{"compound": "Pd2Pt6In", "space_group": "Imm2", "method": "PBEsol", "ΔHf [eV/atom]": -0.20}
{"compound": "Ta12IrRh3", "space_group": "Fm-3", "method": "OFR2", "remark": "doubtful: it includes the strain energy of another functional's geometry", "ΔHf [eV/atom]": -0.37}
{"compound": "Mo6CoRh", "space_group": "Pm-3", "method": "SevenNet-0 (machine-learned potential)", "ΔHf [eV/atom]": -0.08}
{"compound": "Ta2Mo", "space_group": "P-3m1", "method": "r2SCAN", "ΔHf [eV/atom]": -0.11}
{"compound": "Sn5S6Se4", "space_group": "C2/m", "method": "r2SCAN+D3(BJ)", "ΔHf [eV/atom]": -0.53}
{"compound": "Mg3Zn4Cd2Se9", "space_group": "Cm", "method": "PET-MAD-S 1.6 (machine-learned potential)", "ΔHf [eV/atom]": -1.04}
{"compound": "ZnGaNS", "space_group": "Pmc21", "method": "SevenNet-l3i5 (machine-learned potential)", "ΔHf [eV/atom]": -0.45}
{"compound": "Ta3VFe4P4", "space_group": "Pm", "method": "MS1", "remark": "doubtful: it includes the strain energy of another functional's geometry", "ΔHf [eV/atom]": -0.72}
{"compound": "Mg2ZnCdS3Se", "space_group": "Amm2", "method": "PBEsol", "ΔHf [eV/atom]": -0.99}
{"compound": "lithium hexafluorostannate", "space_group": "P321", "method": "SevenNet-l3i5+D3(BJ) (machine-learned potential)", "ΔHf [eV/atom]": -2.81}
{"compound": "Ti4MoIr3", "space_group": "I4/mmm", "method": "r2SCAN", "ΔHf [eV/atom]": -0.87}
{"compound": "Ca3Cu7MgZn", "space_group": "R-3m", "method": "PBEsol", "ΔHf [eV/atom]": -0.10}
{"compound": "ScFe3", "space_group": "R-3m", "method": "r2SCAN+rVV10", "ΔHf [eV/atom]": -0.09}
{"compound": "Al2AsSb", "space_group": "P3m1", "method": "HSE06", "ΔHf [eV/atom]": -0.41}
{"compound": "Mg3Ir2CuIn3", "space_group": "P-62m", "method": "r2SCAN+D3(BJ)-ATM", "ΔHf [eV/atom]": -0.26}
{"compound": "Si6Ge5C", "space_group": "P31m", "method": "PBEsol", "ΔHf [eV/atom]": 0.09}